Nd2InGa2 (P4/mbm, tetragonal) by r2SCAN+rVV10 -> heat of formation -0.74 eV atom⁻¹
Hf3AlC (Cmcm, orthorhombic) by r2SCAN -> plasma frequency anisotropy ωp,mid/ωp,max along the principal axes 0.59, flat-surface solar absorptance 50 %, daylight transmittance at a film thickness of 10 nm 28 %, −Re(ε)/Im(ε) at a wavelength of 633 nm 0.00, reflectivity R(λ = 633 nm) 48 %, variation of reflectance R with polarisation at 633 nm 7 points
Cs2LiAlCl6 (P-3m1) by r2SCAN+rVV10 -> net magnetic moment μ 0.00 Bohr magnetons per atom
Sc2CoCuSn2 (P3m1, trigonal) by r2SCAN+rVV10 -> net magnetic moment μ 0.00 Bohr magnetons per atom
Sc3MoO6 (R-3, rhombohedral) by HSE06 -> theoretical band gap 3.02 eV
Zr3NiO (Cmcm) by r2SCAN -> volumetric mass density 7.21 g/cm3, E_hull (compound itself excluded from the hull) -25 meV per atom, atomisation energy per atom 6.31 eV atom⁻¹, density of states at the Fermi level 0.63 per eV per atom
ScZrOs2 (Fm-3m), (110) surface by r2SCAN -> E_vac − EF 4.28 eV
Na2PdC2 (P-3m1) by r2SCAN -> heat of formation -0.03 eV atom⁻¹
Y3SbO7 (Cmcm, orthorhombic) by r2SCAN -> ε(0) 24.6
Sr2PdGa (R3m, rhombohedral) by rev-vdW-DF2 -> heat of formation -0.55 eV atom⁻¹
NiPd6Ga2 (Fmmm, orthorhombic) by r2SCAN -> volume 14.2 A^3/atom
Sn2SiTe6 (C2/c) by strained cells' stresses (r2SCAN+rVV10) -> longitudinal elastic stiffness given to AMSET 29 GPa
LiTi4N5 (I4/m, tetragonal) by r2SCAN -> K0 262 GPa
cubic double perovskite barium magnesium tungstate by r2SCAN -> max. principal κL (300 K, BTE, r2SCAN) 7.58 W m⁻¹ K⁻¹
La2YC6 (C2/m, monoclinic) by r2SCAN -> width of the transparency window above the lowest plasmon 0.12 eV, spectral bandwidth of optical hyperbolicity 0.00 eV, chroma in the L*a*b* color space 51, L* 88, CIELAB a* -4, b* 51
La4GeSbTe2 (P2/m, monoclinic) by r2SCAN+rVV10, with independent particles -> 193 nm k value of the film 2.11, n_film(193 nm) 1.60
Sc4TaRu5 (R-3m, rhombohedral), spin-orbit: if heavy by the bands' velocities (r2SCAN, with PBEsol's spin-orbit correction) -> plasma energy ħω_p calculated with r2SCAN, including any SOC shift 5.58 eV
CrAl7(110) (Fm-3m, cubic) by r2SCAN -> specific surface energy 1.17 J/m2
MnGa2 (P4/mmm) by r2SCAN -> heat of formation -0.16 eV atom⁻¹
Sc2SbTe (P63/mmc) by r2SCAN -> volumetric mass density 5.51 g/cm3, E_hull (compound itself excluded from the hull) -13 meV per atom, atomisation energy per atom 4.49 eV atom⁻¹, density of states at the Fermi level 0.63 per eV per atom
PbZnVO4(OH) (Pnma) by r2SCAN+U -> volume 12.0 A^3/atom
NaCl-type tin monoselenide(100) by r2SCAN+rVV10 -> specific surface energy 0.34 J/m2
BiZn2O2(PO4) (Pnma) by r2SCAN+rVV10 -> K0 118 GPa
chalcopyrite LiGaTe2 (I-42d) by Boltzmann equation in r2SCAN -> r2SCAN BTE coherent share of κ_lat at 300 K 1.30 %, κL,max/κL,min at 300 K (r2SCAN, BTE) 1.41, lowest principal lattice thermal conductivity at 300 K from the phonon Boltzmann equation with r2SCAN force constants 5.75 W m⁻¹ K⁻¹, mean fractional phonon linewidth at T = 300 K from r²SCAN Boltzmann transport calculations 1.07 %, r²SCAN-calculated mean κph at 300 K 6.54 W m⁻¹ K⁻¹
Co2CrAl (Fm-3m, cubic), start: r²SCAN by G0W0@r2SCAN -> Z(EF) from r2SCAN-based G0W0 0.60, quasiparticle band narrowing at the Fermi energy (G₀W₀ on top of r²SCAN) 6 %, r2SCAN+G0W0 occupied QP bandwidth 10.46 eV
Sb3SeS3 (P-1) by r2SCAN+rVV10 -> ωp,a 4.15 eV, plasma frequency for light polarized along b 1.56 eV, unscreened plasma frequency along c 0.95 eV, largest principal plasma frequency 4.15 eV
TiV5C6 (C2/m, monoclinic) by r2SCAN with the coupling to phonons -> Sommerfeld constant γ from r2SCAN 27.52 mJ/(mol K²)
Cu2ZnSiTe2S2 (C2) by HSE06 -> theoretical Eg^dir 1.78 eV
ScVCl6 (P-31c, trigonal) by r2SCAN (remark: the magnetic order is undecided) -> largest local moment 1.73 Bohr magnetons, Js 0.00 T, ferromagnetic stabilization energy relative to the lowest competing magnetic order 0.0 meV per magnetic atom
YGa3 (P63/mmc, hexagonal) by r2SCAN -> volumetric mass density 6.44 g/cm3, E_hull (compound itself excluded from the hull) 9 meV per atom, atomisation energy per atom 3.74 eV atom⁻¹, density of states at the Fermi level 0.25 per eV per atom
Ag4Hg (I4/m) by r2SCAN -> heat of formation 0.01 eV atom⁻¹
Cs2MnTe2 (Ibam) by r2SCAN -> largest local moment 4.35 Bohr magnetons, Js 0.00 T, ferromagnetic stabilization energy relative to the lowest competing magnetic order -86 meV per magnetic atom